First-principles data

Within HSE, tetragonal KCu4Se3 (P4/mmm) (r2SCAN structure) is found to have a mean Fermi velocity of 4.50 ×10⁵ m/s. orthorhombic ZrSn2 (Fddd) (r2SCAN structure, axes a < b < c) was studied in r2SCAN + SOC, where its mean Fermi velocity equals 8.00 ×10⁵ m/s. TlCu2Se2 (I4/mmm) (r2SCAN structure) was studied in LAK, where its mean Fermi velocity equals 4.09 ×10⁵ m/s. monoclinic La3Ni4Ga2 (C2/m) (r2SCAN structure, axes b < c < a) was studied in r²SCAN, where its mean Fermi velocity equals 3.02 ×10⁵ m/s. ThCr2Si2-type SrCo2Si2 (r2SCAN structure) was studied in LAK, where its mean Fermi velocity equals 5.82 ×10⁵ m/s. Within LAK, Nb2CAs MAX phase (r2SCAN structure) is found to have a mean Fermi velocity of 6.81 ×10⁵ m/s. β-molybdenum digermanide (I4/mmm) (r2SCAN structure) was studied in GGA-PBEsol, where its mean Fermi velocity equals 4.79 ×10⁵ m/s. Cu3Au-type TaIr3 (r2SCAN structure) was studied in HSE, where its mean Fermi velocity equals 9.27 ×10⁵ m/s. Within HSE, hexagonal LaPdP (P63/mmc) (r2SCAN structure) is found to have a mean Fermi velocity of 5.11 ×10⁵ m/s. rhombohedral BaPb3 (R-3m) (r2SCAN structure) was studied in GGA-PBEsol, where its mean Fermi velocity equals 6.73 ×10⁵ m/s. Within r²SCAN, orthorhombic Cu5As2 (Ibam) (r2SCAN structure, axes c < a < b) is found to have a mean Fermi velocity of 6.58 ×10⁵ m/s. Within GGA-PBEsol, tetragonal CaCu4Al8 (I4/mmm) (r2SCAN structure) is found to have a mean Fermi velocity of 7.71 ×10⁵ m/s. Within GGA-PBEsol, D023 Pd3In (r2SCAN structure) is found to have a mean Fermi velocity of 5.59 ×10⁵ m/s. monoclinic RhZn13 (C2/m) (r2SCAN structure, axes c < b < a) was studied in GGA-PBEsol, where its mean Fermi velocity equals 9.71 ×10⁵ m/s. HfRhSn (P-62m) (r2SCAN structure) was studied in GGA-PBEsol, where its mean Fermi velocity equals 4.54 ×10⁵ m/s. Within r2SCAN + SOC, hexagonal LaNiZn (P-62m) (r2SCAN structure) is found to have a mean Fermi velocity of 3.90 ×10⁵ m/s.